Computed values

## α-cristobalite SiO$_{2}$(101) surface with 4.9 single silanol groups per nm², band of the umbrella of CH3 bonded to O (3 modes per cell) at the reacting site after the step Hf-O-H* + Ti(OMe)4 → Hf-O-Ti(OMe)3* + MeOH (earlier: HfCl4 binds at O-H and loses Cl as HCl, then H2O replaces the grafted group's Cl with OH, releasing HCl (three times)), 1.6 nm² cell
DFT (PBEsol) results
remark: such values missed their lab check in r2SCAN+rVV10; the product may have lower forms
mean harmonic wavenumber weighted by IR intensity: 1402 cm^-1